Co4Pt3 [I4/mmm, tetragonal]
functional: DFT-r2SCAN
⟨V_Bader⟩(Co): 10.5 Å³
⟨V_Bader⟩(Pt): 16.0 Å³

SrAg2Zn [Pnma]
functional: DFT-r2SCAN
⟨V_Bader⟩(Sr): 19.7 Å³
⟨V_Bader⟩(Ag): 25.7 Å³
⟨V_Bader⟩(Zn): 18.2 Å³

Y4Ni2AlGe4 [C2/m, monoclinic]
functional: DFT-r2SCAN
⟨V_Bader⟩(Y): 15.7 Å³
⟨V_Bader⟩(Ni): 15.9 Å³
⟨V_Bader⟩(Al): 22.1 Å³
⟨V_Bader⟩(Ge): 24.0 Å³

BaSmCuO2(BO3) [P4bm, tetragonal]
functional: r2SCAN+U
⟨V_Bader⟩(Ba): 22.1 Å³
⟨V_Bader⟩(Sm): 14.6 Å³
⟨V_Bader⟩(Cu): 9.7 Å³
⟨V_Bader⟩(B): 1.4 Å³
⟨V_Bader⟩(O): 12.9 Å³

HfNb2Mo8 [C2/m, monoclinic]
functional: DFT-r2SCAN
⟨V_Bader⟩(Hf): 13.7 Å³
⟨V_Bader⟩(Nb): 15.0 Å³
⟨V_Bader⟩(Mo): 17.1 Å³

Nb5SnGe2 [I4/mcm, tetragonal]
functional: DFT-r2SCAN
⟨V_Bader⟩(Nb): 16.5 Å³
⟨V_Bader⟩(Sn): 23.0 Å³
⟨V_Bader⟩(Ge): 17.9 Å³

Ba3Au2 [R-3c]
functional: DFT-r2SCAN
⟨V_Bader⟩(Ba): 39.9 Å³
⟨V_Bader⟩(Au): 50.7 Å³

ZrCoRuSn [F-43m, cubic]
functional: DFT-r2SCAN
⟨V_Bader⟩(Zr): 13.0 Å³
⟨V_Bader⟩(Co): 14.1 Å³
⟨V_Bader⟩(Ru): 19.8 Å³
⟨V_Bader⟩(Sn): 18.0 Å³

C13H9ClN2O2 [P2_1, monoclinic]
functional: r2SCAN+rVV10
⟨V_Bader⟩(C): 9.6 Å³
⟨V_Bader⟩(H): 5.4 Å³
⟨V_Bader⟩(O): 17.5 Å³
⟨V_Bader⟩(N): 13.6 Å³
⟨V_Bader⟩(Cl): 29.5 Å³

KCaBiF6 [P-6]
functional: DFT-r2SCAN
⟨V_Bader⟩(K): 17.2 Å³
⟨V_Bader⟩(Ca): 11.6 Å³
⟨V_Bader⟩(Bi): 15.2 Å³
⟨V_Bader⟩(F): 13.4 Å³

Ti3ZnN [Pm-3m, cubic]
functional: DFT-r2SCAN
⟨V_Bader⟩(Ti): 11.4 Å³
⟨V_Bader⟩(Zn): 22.6 Å³
⟨V_Bader⟩(N): 11.6 Å³

HfZr2Ni2Pd2P4 [Pm, monoclinic]
functional: DFT-r2SCAN
⟨V_Bader⟩(Hf): 12.8 Å³
⟨V_Bader⟩(Zr): 13.2 Å³
⟨V_Bader⟩(Ni): 12.0 Å³
⟨V_Bader⟩(Pd): 17.5 Å³
⟨V_Bader⟩(P): 18.7 Å³

KV2Br6 [C2/m, monoclinic]
functional: r2SCAN+U+rVV10
⟨V_Bader⟩(K): 22.0 Å³
⟨V_Bader⟩(V): 11.1 Å³
⟨V_Bader⟩(Br): 37.5 Å³

CeRhSi3 [I4mm, tetragonal]
functional: DFT-r2SCAN
⟨V_Bader⟩(Ce): 19.5 Å³
⟨V_Bader⟩(Rh): 20.8 Å³
⟨V_Bader⟩(Si): 15.7 Å³

Ca3CuGa3Ge2 [P-62m, hexagonal]
functional: DFT-r2SCAN
⟨V_Bader⟩(Ca): 13.6 Å³
⟨V_Bader⟩(Cu): 19.2 Å³
⟨V_Bader⟩(Ga): 21.3 Å³
⟨V_Bader⟩(Ge): 28.7 Å³

Fe3Ni3Pt2 [Pmmm]
functional: DFT-r2SCAN
⟨V_Bader⟩(Fe): 10.3 Å³
⟨V_Bader⟩(Ni): 11.0 Å³
⟨V_Bader⟩(Pt): 17.9 Å³

Ca2Pd5Ge2 [P4/mmm, tetragonal]
functional: DFT-r2SCAN
⟨V_Bader⟩(Ca): 12.7 Å³
⟨V_Bader⟩(Pd): 20.1 Å³
⟨V_Bader⟩(Ge): 17.9 Å³

Ba2GeS4 [P2_1/m, monoclinic]
functional: r2SCAN+rVV10
⟨V_Bader⟩(Ba): 26.7 Å³
⟨V_Bader⟩(Ge): 12.2 Å³
⟨V_Bader⟩(S): 31.3 Å³

SnN2I2 [C2/m, monoclinic]
functional: r2SCAN+rVV10
⟨V_Bader⟩(Sn): 25.0 Å³
⟨V_Bader⟩(N): 19.5 Å³
⟨V_Bader⟩(I): 49.1 Å³

RbTl2ScBr6 [R-3, rhombohedral]
functional: r2SCAN+rVV10
⟨V_Bader⟩(Rb): 28.7 Å³
⟨V_Bader⟩(Tl): 35.9 Å³
⟨V_Bader⟩(Sc): 10.3 Å³
⟨V_Bader⟩(Br): 39.5 Å³

YRh4Zn3 [P4/mmm, tetragonal]
functional: DFT-r2SCAN
⟨V_Bader⟩(Y): 12.6 Å³
⟨V_Bader⟩(Rh): 17.8 Å³
⟨V_Bader⟩(Zn): 11.6 Å³

NbRu3Ga2 [P4/mmm, tetragonal]
functional: DFT-r2SCAN
⟨V_Bader⟩(Nb): 12.1 Å³
⟨V_Bader⟩(Ru): 16.9 Å³
⟨V_Bader⟩(Ga): 11.5 Å³

Tl2SnTeSe5 [Cmc21]
functional: r2SCAN+rVV10
⟨V_Bader⟩(Tl): 28.5 Å³
⟨V_Bader⟩(Sn): 20.7 Å³
⟨V_Bader⟩(Te): 24.1 Å³
⟨V_Bader⟩(Se): 31.8 Å³

NbMnCoPt [Pmmm, orthorhombic]
functional: DFT-r2SCAN
⟨V_Bader⟩(Nb): 13.0 Å³
⟨V_Bader⟩(Mn): 11.0 Å³
⟨V_Bader⟩(Co): 12.5 Å³
⟨V_Bader⟩(Pt): 19.6 Å³